Computed values

According to optB86b-vdW on r²SCAN geometries, cobalt hopping between interstitial positions in Ta (#136) (remark: not checked against measurements) has a solution energy at the highest saddle (against bulk Co) of 2.27 eV.